Computed values

[HSE06 ΔSCF on r2SCAN+rVV10 geometries] hydroxylated m-HfO₂(-111) with terminal and bridging OH coverages of 2.3 and 2.3 nm⁻², O atom (bonded to C, and to Hf of the surface) of intact adsorbed MeCHO, coverage 0.76 per nm² (remark: not checked against measurements; a bond of the surface opens): core-level O 1s binding-energy shift (relative to O bonded to C in gaseous MeCHO) = -2.80 eV
[PBEsol] polar orthorhombic (Pca21) HfO2 with Al on 6.25% of the cation sites and compensating vacancies on 1.56% of the O sites, (111) film at 0% biaxial strain, one quasi-random Hf30Al2O63 cell, uniform polarization reversal through the tetragonal structure (remark: the same calculation in r2SCAN+rVV10 missed its lab check; the tetragonal structure is distorted; real films switch at far lower fields): theoretical intrinsic coercivity from the steepest slope of the polarization-reversal path, forward = 11.6 MV/cm, intrinsic coercive field for backward switching, from the steepest slope of the energy path = 7.3 MV/cm
[harmonic transition-state theory on r2SCAN+rVV10//rev-vdW-DF2] the reaction SiCl2I2* → SiCl2I* + I* on Si/Ti-terminated C54-TiSi2(131) (axes a < b < c) (remark: the same calculation in rev-vdW-DF2 missed its lab check on barriers; an adsorbate has partly split; it probably has a faster way to split): log₁₀ of the forward rate constant k_f (s⁻¹) at 200 °C = 12.2, log₁₀ of the forward rate constant k_f (s⁻¹) at 300 °C = 12.2, log₁₀ of the forward rate constant k_f (s⁻¹) at 400 °C = 12.2
[PBE0-D3(BJ)//ωB97X-D3(BJ)] gas-phase reaction Hf(CH3)2Cp2 + Si(OH)(NH2)3 → Hf(OSi(NH2)3)(CH3)Cp2 + CH4, second reactant: a molecular model of a silanol on nitride; surface modeled: silicon nitride (remark: not checked against measurements): molar reaction enthalpy Δ_rH at T = 298 K = -188.5 kJ mol⁻¹
[r2SCAN+rVV10] one Hf atom on a freestanding ML h-BN membrane with a tetra-vacancy (B site and its three nearest-neighbour sites empty), where it lands: Bader charge of Hf = 1.51 e, Hirshfeld magnetic moment of Hf = 0.00 μ_B, total magnetization = 0 μ_B, shortest Hf-B distance = 2.38 Å, shortest Hf-N distance = 2.60 Å
[optB88-vdW//PBE0-D3(BJ)] gas-phase reaction ZrI4 → ZrI3 + I (remark: not checked against measurements): enthalpy change for the reaction at 298 K = 337.0 kJ mol⁻¹
[transition-state theory on HSE06-D3(BJ)//r2SCAN+rVV10] adsorbate-free Si(001)-(2×1) with one Sb atom immediately below the reaction site, reaction GeH4(g) → GeH3* + H* (dissociative adsorption) at the two atoms of one dimer (bare Si and bare Si), 2.36 nm² cell (remark: r2SCAN+rVV10 missed its lab check on barriers; a barrierless path may exist; its electronic state is in doubt): common logarithm of the barrier-crossing frequency per free site, in s⁻¹, from the gas at 1 Torr and 400 °C = 3.6, common logarithm of the barrier-crossing frequency per free site, in s⁻¹, from the gas at 1 Torr and 600 °C = 3.5, common logarithm of the barrier-crossing frequency per free site, in s⁻¹, from the gas at 1 Torr and 800 °C = 3.4, common logarithm of the barrier-crossing frequency per free site, in s⁻¹, from the gas at 1 Torr and 1000 °C = 3.4, log10 k_ads→TS (k in s⁻¹) at 400 °C = 9.2, log10 k_ads→TS (k in s⁻¹) at 600 °C = 9.9
[PBEsol on r2SCAN geometries] Cu at an Ti site in a-Ti₄₂Si₈N₅₀, mean over sites (remark: not checked against measurements; a learned potential made the glass; other atoms move most in some hops; some hops end in hardly any well; sites were chosen for an easy hop of the host's atom): migration energy for exchange with a neighbouring Ti vacancy = 0.44 eV
[a collision-limit estimate on CCSD(T)//PBE0-D3(BJ)] gas-phase reaction Ta(nPr)Cl4 → TaCl4 + nPr (remark: not checked against measurements): log10 k_∞ (s⁻¹), upper bound, 200 °C = -4.2, log10 k_∞ (s⁻¹), upper bound, 300 °C = 0.0, log10 k_∞ (s⁻¹), upper bound, 400 °C = 3.0
[r2SCAN with semicore states] amorphous In-Ga-Zn-O (In:Ga:Zn = 2:1:3), O atom (bonded to 2 Ga and 1 Zn at 1.82 to 2.02 Å), defect-free, quenched sample 1 (remark: such values missed their lab check; a learned potential made the glass): ¹⁷O quadrupole coupling C_Q (eQV_zz/h) = 4.78 MHz
[PBEsol] hexagonal elemental ruthenium (Ru) [No. 194], manganese solute on a ruthenium site at an edge ⟨a⟩ dislocation on the basal plane, Burgers vector 1/3⟨11-20⟩, line along ⟨1-100⟩, glide plane (0001), one defect per 9.3 Å of line (remark: the same calculation in r2SCAN missed its lab check in other metals): binding energy to the dislocation (positive = attractive) = 0.47 eV
[HSE06] monoclinic indium gallium zinc oxide (InGaZnO₄) [No. 10], defect pair of the indium vacancy and tungsten at the indium position, Ga and Zn ordered in rows, charge +1, spin 1/2, on the In site with 6 O at a mean 2.19 Å and the In site with 6 O at a mean 2.19 Å, about C1 symmetry, nucleus: In with 6 O at 2.14 to 2.22 Å, 5.06 Å from the atom with the most spin (remark: the isotropic part lacks core polarization): Fermi contact hyperfine parameter a of ¹¹⁵In = -5.49 MHz, ¹¹⁵In anisotropic HF coupling A_aniso (A∥ = A_iso + 2A_aniso) = 0.28 MHz
[scalar-relativistic PBE0] an isolated pair of neutral N and As atoms, lowest electronic state found, head-on collision, by centre-of-mass energy (remark: not checked against measurements): distance of closest approach r_0 at E = 1 eV = 1.277 Å, distance of closest approach r_0 at E = 3 eV = 1.240 Å, distance of closest approach r_0 at E = 10 eV = 1.149 Å, distance of closest approach r_0 at E = 30 eV = 1.010 Å, distance of closest approach r_0 at E = 100 eV = 0.799 Å, distance of closest approach r_0 at E = 300 eV = 0.580 Å
[r2SCAN+rVV10] antipolar orthorhombic (Pbca) Hf0.5Zr0.5O2 with Si on 6.25% of the cation sites, clamped to the polar phase's (001) plane at -2% biaxial strain, in its own lowest orientation, one quasi-random Hf15Zr15Si2O64 cell: Q_Bader(Si), mean = 3.28 e, Q_Bader(Hf), mean = 2.73 e, Q_Bader(Zr), mean = 2.69 e, Q_Bader(O), mean = -1.37 e
[transition-state theory on optB88-vdW//r2SCAN+rVV10] amorphous Si3N4 with 4.3 NH2 and 4.3 NH per nm², reaction N-H* + MoO2Cl2 → N-MoO2Cl* + HCl at a full inhibitor layer of dichlorodimethylsilane (bound by SiMe2Cl2 + H* → SiC2H6Cl* + HCl; 2.6 per nm²), 1.16 nm² cell, gas at 10 Pa (remark: not checked against measurements; its edge-sharing tetrahedra may be unusually reactive; one patch of a glass that a learned potential made; the slab has a lower form; with estimated vibrations): log10(net TOF / s⁻¹) at 250 °C, without competing reactions = -6.2, log10(net TOF / s⁻¹) at 400 °C, without competing reactions = -5.2, log10(net TOF / s⁻¹) at 550 °C, without competing reactions = -4.5
[rev-vdW-DF2] decomposition of adsorbed CH₃NC(CH₃)(O)NCH₃ to adsorbed CH₃NC(CH₃)O and adsorbed CH₃N on the Ir(111) surface (remark: this method missed its lab check): energy barrier for the surface reaction from the adsorbed initial state = 0.33 eV